DFT results

Compound  Space group  System  Theory  Result
Al2Se3  Cc  (010) slab, 10.0 Å thick film  PBEsol+D3  electron affinity 4.13 eV
MgGeSi2O6  R3  two-dimensional crystal, layer count 1  rev-vdW-DF2  energy of formation -2.43 eV per atom